Calculated properties

When Ni on the Co site (Ni_Co) in TaMnCoGa (F-43m) (1-in-8 replacement) is calculated with HSE06 (remark: doubtful: it includes the strain energy of another functional's geometry), the energy of substitution is 0.47 eV.